We ran r2SCAN+rVV10 on r2SCAN geometries on an extra Al atom in organosilicate glass (SiCOH) whose bridges are one-quarter CH2 (+2 charge state, Fermi level at the middle of the gap, averaged over supercells using the most stable site in each) (remark: not checked against measurements; the glass is a bond-switching model) and found that its solution energy (against bulk Al) is 3.99 eV and its solution energy (against a free Al atom) is 0.25 eV.
We ran PBE0-D3(BJ) on r2SCAN+rVV10 geometries on one H2O molecule in Ga2O3 in the amorphous state (lowest-energy interstitial site of one cell, centre 1.92 Å from the nearest pristine host atom, shortest contact with the host H···O 1.38 Å) (remark: not checked against measurements; a learned potential made the glass; for the intact gas, which may also react with the glass) and found that its solution energy (from the free gas, negative if bound) is -0.82 eV.
When one H2O molecule in HfSiO4 in the amorphous state (lowest-energy interstitial site of one cell, centre 2.5 Å from the nearest pristine host atom, shortest contact with the host H···O 1.63 Å) is calculated with rev-vdW-DF2 on r2SCAN+rVV10 geometries (remark: not checked against measurements; a learned potential made the glass; for the intact gas, which may also react with the glass), the solution energy (from the free gas, negative if bound) is -1.05 eV.
We ran RPBE on rescaled r2SCAN geometries on the V_N–C complex in dititanium nitride (Ti2N) (space group P4_2/mnm) (6-fold Ti-coordinated C, relative to the defect-free host, chemical potentials of diamond and pure N) (remark: not checked against measurements) and found that its solution energy (without zero-point energy) is 1.38 eV.
We ran DD-PBE0 on r2SCAN geometries on a single interstitial Ru atom in a-SiBCN:H with 8% H (charge state 0, averaged over the lowest-energy site in each cell) (remark: not checked against measurements; the glass is a bond-switching model; the guest binds to a flaw of the glass in some cells; the glass settled further in some cells) and found that its solution energy (against a free Ru atom) is -4.79 eV.
When an interstitial Cu in p-OSG (SiCOH), CH3/Si = 2/3 (+1 charge state, Fermi level at the middle of the gap, averaged over supercells using the most stable site in each) is calculated with DD-PBE0 on r2SCAN geometries (remark: not checked against measurements; the glass is a bond-switching model), the solution energy (against a free Cu atom) is -1.98 eV.
When one HCl molecule in amorphous fluorinated silicon oxide (SiOF) with 7 at.% fluorine (simulation cell Si36F8O68) (lowest-energy interstitial site of one cell, centre 2.9 Å from the nearest pristine host atom, shortest contact with the host H···F 2.32 Å) is calculated with r2SCAN on r2SCAN+rVV10 geometries (remark: not checked against measurements; the glass is a bond-switching model), the solution energy (from the free gas, negative if bound) is -0.16 eV.
When one H2O molecule in phosphosilicate glass (PSG) with P:Si = 1:8 (Si32P4O74 model) (lowest-energy interstitial site of one cell, centre 2.53 Å from the nearest pristine host atom, shortest contact with the host H···O 1.72 Å) is calculated with r2SCAN+rVV10 (remark: not checked against measurements; the glass is a bond-switching model), the solution energy (from the free gas, negative if bound) is -0.68 eV and the zero-point correction to the solution energy is 0.10 eV.
When He bound to a monovacancy in rhodium (Rh) (space group Fm-3m) (He adjacent to 12 Rh, incl. vacancy formation, μ_He from He(g)) is calculated with r2SCAN+rVV10 on rescaled r2SCAN geometries (remark: not checked against measurements), the solution energy (without zero-point energy) is 3.50 eV and the solution energy (with zero-point energy from r2SCAN) is 3.58 eV.
When manganese incorporated on the aluminum sublattice in ruthenium aluminide (RuAl) (space group Pm-3m) is calculated with PBEsol on r2SCAN geometries (remark: not checked against measurements), the solution energy (against bulk Mn and bulk Al) is 1.10 eV.
When one additional Al atom in normal-density a-SiO2 (bond-switching model) (+3 charge state, Fermi level at the middle of the gap, averaged over supercells using the most stable site in each) is calculated with HSE06 on r2SCAN geometries (remark: not checked against measurements; the glass is a bond-switching model), the solution energy (against a free Al atom) is -0.07 eV.
When a zinc interstitial in titanium carbide (TiC) (space group Fm-3m) is calculated with RPBE on r2SCAN geometries (remark: not checked against measurements; it pushes an atom of C off its site), the solution energy (against bulk Zn) is 5.64 eV.
When one HF molecule in non-crystalline SiCN hydrogenated to 21 at.% H (cell formula Si46N32C26H28) (lowest-energy interstitial site of one cell, centre 2.07 Å from the nearest pristine host atom, shortest contact with the host H···N 1.44 Å) is calculated with rev-vdW-DF2 on r2SCAN+rVV10 geometries (remark: not checked against measurements; the glass is a bond-switching model; for the intact gas, which may also react with the glass), the solution energy (from the free gas, negative if bound) is -0.89 eV.
We ran r2SCAN meta-GGA on Ar trapped at a vacancy in Cu (space group Fm-3m) (Ar next to 12 Cu, including the vacancy's formation, Ar taken from Ar gas) (remark: not checked against measurements) and found that its solution energy (without zero-point energy) is 6.02 eV and its solution energy (with zero-point energy) is 6.05 eV.
When an interstitial Cd atom in OSG (SiCOH) with two methyl groups per three Si atoms (+1 charge state, Fermi level at the middle of the gap, averaged over supercells using the most stable site in each) is calculated with r2SCAN meta-GGA (remark: not checked against measurements; the glass is a bond-switching model), the solution energy (against bulk Cd) is 2.07 eV and the solution energy (against a free Cd atom) is 1.00 eV.
When an additional beryllium atom in the amorphous TaN matrix (initial guess: largest voids, structure relaxed, mean across sites) is calculated with RPBE on r2SCAN geometries (remark: not checked against measurements; a learned potential made the glass), the solution energy (against bulk Be) is -0.26 eV.
When Sn on Si's site in CoSi2 (space group Fm-3m) is calculated with RPBE on r2SCAN geometries (remark: not checked against measurements), the solution energy (against bulk Sn and bulk Si) is 1.66 eV.
We ran PBEsol on r2SCAN geometries on an interstitial Ru atom in OSG (SiCOH) with two methyl groups per three Si atoms (charge state 0, averaged over the lowest-energy site in each cell) (remark: not checked against measurements; the glass is a bond-switching model) and found that its solution energy (against bulk Ru) is 4.32 eV and its solution energy (against a free Ru atom) is -3.45 eV.
When a single interstitial Ca atom in a-SiBCN:H with 8% H (charge state 0, averaged over the lowest-energy site in each cell) is calculated with PBEsol on r2SCAN geometries (remark: not checked against measurements; the glass is a bond-switching model; the guest binds to a flaw of the glass in some cells; the glass settled further in some cells), the solution energy (against bulk Ca) is -3.25 eV and the solution energy (against a free Ca atom) is -5.36 eV.
When one Ne atom in ZrO2 in the amorphous state (lowest-energy interstitial site of one cell, centre 2.38 Å from the nearest pristine host atom, shortest contact with the host Ne···Zr 2.52 Å) is calculated with r2SCAN on r2SCAN+rVV10 geometries (remark: not checked against measurements; a learned potential made the glass), the solution energy (from the free gas, negative if bound) is 0.46 eV.
When an additional molybdenum atom in the amorphous Zn2SiO4 matrix (+3 charge state, Fermi level at the middle of the gap, averaged over supercells using the most stable site in each) is calculated with DD-PBE0 on r2SCAN geometries (remark: not checked against measurements; a learned potential made the glass), the solution energy (against a free Mo atom) is -6.65 eV.
We ran PBEsol on r2SCAN geometries on lanthanum incorporated on the titanium sublattice in titanium trialuminide (TiAl3) (space group I4/mmm) (remark: not checked against measurements) and found that its solution energy (against bulk La and bulk Ti) is 2.47 eV.
We ran PBEsol on r2SCAN geometries on manganese incorporated on the nickel sublattice in nickel monosilicide (NiSi) (space group Pnma) (remark: not checked against measurements) and found that its solution energy (against bulk Mn and bulk Ni) is 0.50 eV.
We ran r2SCAN+rVV10 on rescaled r2SCAN geometries on a fluorine interstitial in hafnium nitride (HfN) (space group Fm-3m) (energetically preferred site, F with 4 Hf and 4 N neighbors, referenced to F2 gas) (remark: not checked against measurements) and found that its solution energy (without zero-point energy) is -0.01 eV and its solution energy (with zero-point energy from r2SCAN) is 0.06 eV.
We ran PBEsol on r2SCAN geometries on Li on Si's site in WSi2 (space group I4/mmm) (rich limits set by the pure elements or spontaneous vacancies, ignoring other compounds) (remark: not checked against measurements; may not be converged with the cell's size) and found that its solution energy (W-rich, Li from bulk Li) is 0.26 eV and its solution energy (Si-rich, Li from bulk Li) is 0.93 eV.
When a copper interstitial in ditantalum nitride (Ta2N) (space group P-31m) is calculated with optB86b-vdW on r2SCAN geometries (remark: not checked against measurements), the solution energy (against bulk Cu) is 4.21 eV.
When one H2O molecule in densified amorphous SiO2 (at one cell's lowest site, centred 2.65 Å from the nearest atom of the undisturbed glass, closest contact H to O 1.98 Å) is calculated with rev-vdW-DF2 on r2SCAN+rVV10 geometries (remark: not checked against measurements; the glass is a bond-switching model), the solution energy (from the free gas, negative if bound) is -0.26 eV.
We ran RPBE on rescaled r2SCAN geometries on a carbon interstitial in palladium (Pd) (space group Fm-3m) (minimum-energy position, 6 Pd around C, diamond as the C source) (remark: the same calculation in r2SCAN missed its lab check on heats of solution; run without spin, though r2SCAN would give the crystal moments) and found that its solution energy (without zero-point energy) is 0.39 eV.
When a sulfur interstitial in scandium trialuminide (Al3Sc) (space group Pm-3m) (preferred site, S with 5 neighboring Al, host Al displaced from regular lattice positions, S referenced to gas-phase S2) is calculated with r2SCAN+rVV10 on rescaled r2SCAN geometries (remark: not checked against measurements), the solution energy (without zero-point energy) is 1.32 eV and the solution energy (with zero-point energy from r2SCAN) is 1.33 eV.
When an additional sodium atom in the amorphous Ta3N5 matrix (+1 charge state, Fermi level at the middle of the gap, averaged over supercells using the most stable site in each) is calculated with r2SCAN meta-GGA (remark: not checked against measurements; a learned potential made the glass), the solution energy (against bulk Na) is -2.57 eV and the solution energy (against a free Na atom) is -3.65 eV.
When one NH3 molecule in hydrogenated amorphous silicon, with 10% H (modelled as H12Si108) (at one cell's lowest site, centred 1.62 Å from the nearest atom of the undisturbed glass, closest contact N to Si 1.90 Å) is calculated with PBE0-D3(BJ) on r2SCAN+rVV10 geometries (remark: not checked against measurements; a learned potential made the glass; bonds of the glass change), the solution energy (from the free gas, negative if bound) is -1.46 eV.
When an additional molybdenum atom in the amorphous Nb2O5 matrix (charge state 0, averaged over the lowest-energy site in each cell) is calculated with HSE06 on r2SCAN geometries (remark: not checked against measurements; a learned potential made the glass), the solution energy (against a free Mo atom) is -4.30 eV.